First-principles data

Task: estimate the DFT-LDA result for a neutral P-on-Ga antisite (site 3 of 4) in InGa7P7As (Cm) (32-atom cell, from the pure elements) (remark: doubtful: it includes the strain energy of another functional's geometry).
Answer: formation enthalpy 2.53 eV

Task: estimate the GGA-PBEsol result for a neutral Zr-on-V antisite in ZrVRh6 (P4/mmm) (32-atom cell, from the pure elements).
Answer: formation enthalpy -0.97 eV